Computed values

Crystal  Space group  System  Functional  Remark  Result
CsAlBiH  P3m1  -  r2SCAN  -  bulk modulus 24 GPa
hexagonal Hf2Mn3Fe  P6_3/mmc  -  PBEsol+DMFT  -  calculated band gap 0.00 eV
rhombohedral V3CrSe8  R-3m  -  r2SCAN+rVV10  doubtful: the cells may differ in a second way, such as a distortion that only some of them made, so their differences needn't come from the stated change  density of states within about 0.4 eV of the Fermi level 0.515 states/eV per atom; spin polarisation near the Fermi level 75.06 %; largest spin moment on one atom 2.793 μB
rhombohedral CsRb2Au3As2  R-3m  V_As⁰, periodic cell with 32 atoms  TASK  -  largest spin moment on one atom 0.016 μB